Simulation summary

| Crystal | Symmetry | System | Method | Remark | Defect formation energy [eV] |
|---|---|---|---|---|---|
| CdI2-type zirconium ditelluride | - | neutral zirconium monovacancy (VZr), Zr-rich chemical potentials | r2SCAN+rVV10 | - | 5.08 |
| orthorhombic N$_{3}$NiO$_{9}$ | Ima2, No. 46 | neutral nitrogen monovacancy (VN), N-rich growth, Wyckoff site 4b at x = 0.25, y = 0.0, z = 0.0 | r2SCAN+U | - | 1.80 |
| hexagonal GaInO$_{7}$Zn$_{4}$ | P6$_{3}$/mmc, No. 194 | neutral gallium monovacancy (VGa), Ga-rich chemical potentials | r²SCAN | - | 8.69 |
| monoclinic LiMnS$_{8}$Sc$_{4}$ | Cm, No. 8 | neutral sulfur monovacancy (VS), Wyckoff position 2a at (0.63, 0, 0.88), S-rich limit | r²SCAN | - | 0.85 |
| rhombohedral Ca$_{2}$GaPd | R3m, No. 160 | neutral gallium monovacancy (VGa), Ga-rich chemical potentials | r2SCAN+rVV10 | - | 1.42 |
| tetragonal GeO$_{4}$Sn | I4$_{1}$md, No. 109 | neutral germanium monovacancy (VGe), Ge-rich chemical potentials | r²SCAN | - | 11.27 |
| MgZnSeS | R3m | neutral S vacancy, S-rich | r²SCAN | - | 4.33 |
| hexagonal MgMoN$_{2}$ | P6$_{3}$/mmc, No. 194 | neutral magnesium monovacancy (VMg), Mg-rich chemical potentials | r²SCAN | - | 2.23 |
| CuBSeS | Cc | neutral Se vacancy, Se-rich | r²SCAN | ends as Cu on Se's site beside a vacancy of Cu | 2.52 |
| In4Se3 | Pnnm | neutral Se vacancy, site 4g at 0.34 0.42 0, Se-rich | r2SCAN+rVV10 | - | 2.25 |
| trigonal barium zincate | P3$_{1}$21, No. 152 | neutral barium monovacancy (VBa), Ba-rich chemical potentials | r²SCAN | - | 8.05 |
| HfNiSi | Pnma | neutral Ni vacancy, Ni-rich | r²SCAN | - | 2.37 |
| Mn2Pd7Au3 | Fmmm | neutral Mn vacancy, Mn-rich | r²SCAN | - | 2.50 |
| scheelite-type calcium molybdate | - | neutral molybdenum monovacancy (VMo), Mo-rich chemical potentials | r²SCAN | - | 12.33 |
| Ni2Si | Pnma | neutral Ni vacancy, site 4c at 0.17 0.25 0.56, Ni-rich | r²SCAN | - | 1.17 |
| trigonal GaO$_{3}$Si | P$\bar{3}$1m, No. 162 | neutral gallium monovacancy (VGa), Ga-rich chemical potentials | r²SCAN | - | 6.51 |
| monoclinic Bi$_{2}$CsPd$_{2}$ | C2/m, No. 12 | neutral palladium monovacancy (VPd), Pd-rich chemical potentials | r2SCAN+rVV10 | - | 0.70 |
| cubic AsSe$_{3}$Y$_{4}$ | Pm$\bar{3}$m, No. 221 | neutral arsenic monovacancy (VAs), As-rich chemical potentials | r²SCAN | - | 4.10 |
| monoclinic ZrO2 | P21/c | neutral Zr vacancy, Zr-rich | r²SCAN | - | 15.08 |
| CaFeIrSi2 | I-4m2 | neutral Fe vacancy, Fe-rich | r²SCAN | - | 1.15 |
| rhombohedral Bi$_{3}$SbTe$_{6}$ | R$\bar{3}$m, No. 166 | neutral bismuth monovacancy (VBi), Bi-rich chemical potentials | r2SCAN+rVV10 | - | 1.73 |
| CsCl-type TcV | - | neutral technetium monovacancy (v$_{\mathrm{Tc}}$), Tc-rich chemical potentials | r²SCAN | - | 3.35 |
| trigonal MgO$_{2}$Zn | P3m1, No. 156 | neutral zinc monovacancy (VZn), Zn-rich chemical potentials | r²SCAN | - | 6.46 |
| Mg5SeS4 | I4/mmm | neutral Se vacancy, Se-rich | r²SCAN | - | 4.19 |